Simulation summary

formula  symmetry  system  method  remark  magnetic moment [Bohr magnetons per atom]
trigonal Ba₂CoO₂S₂Zn  No. 156  -  optB88-vdW  -  0.4
hexagonal Co₄NiRh  No. 187  -  PBEsol  -  1.3
tetragonal O₄UY  No. 123  +2.4% biaxial (001) strain at constant perpendicular cell length  MGGAC  -  0.2
hexagonal Ni₇Pt  No. 187  biaxially strained by -1.2% in the (0001) plane  HSE06  doubtful: the cells may be in different spin or electronic states, so their differences needn't come from the stated change  0.8
rhombohedral Cl₆In₂KTi  No. 146  -  r2SCAN  -  0.1
tetragonal Al₂Co₄MoTa  No. 123  biaxially strained by +0.75% in the (001) plane  r2SCAN  -  0.6
Mn3Pt  Pm-3n  spins up-up-down  LDA  -  0.2
cubic Mg₃Tm  No. 221  constrained to the TmIn₃ lattice  LDA  -  0.3
orthorhombic Fe₂OY  No. 74  under uniaxial strain of -1% in the [010] direction  r2SCAN  -  0.0
trigonal CFe₆N₂  No. 162  under an applied pressure of 15 GPa  PBEsol  -  0.8
RuPd3Ge2Si2  P4mm  +1.5% biaxial strain in the (001) plane  r2SCAN+SOC  -  0.1
trigonal CoF₆GaRb  No. 162  -  r2SCAN  -  0.4
cubic Co₈Mn₄Pb₃Sn  No. 221  under uniaxial strain of -0.8% in the [001] direction  r2SCAN  -  1.3
triclinic Cl₂FeN₃SSe  No. 2  -  rev-vdW-DF2  -  0.1
rhombohedral Ag₃ReSc₃Se₈  No. 166  -  LDA  -  0.2
cubic AlRuSe₆Sr₂  No. 225  -  r2SCAN  -  0.3
tetragonal PRhSm  No. 109  constrained to the LaRhP lattice  HSE12s  -  1.7
monoclinic Fe₃MnNi₃Pt  No. 8  -  HSE06  not the ground state  2.0
orthorhombic Ni₂Pd₂Pt₄Zn  No. 44  constrained to the MgPt₄Ni₂Pd₂ lattice  HSE06  -  0.4
tetragonal CuO₈Zn₇  No. 123  +2% biaxial (110) strain at constant perpendicular cell length  PBEsol  -  0.0
orthorhombic FeMnZn₄  No. 71  -  HSE12  -  1.1
tetragonal CoGa₂Ni  No. 123  P4/mmm site ordering, fraction of unlike pairs = 11%  PBEsol  -  0.0
LiNbO3-type MnO₃Ti  -  -  HSE06  not the ground state  1.0
trigonal Hf₄SSe₉V  No. 156  -  rev-vdW-DF2  -  0.1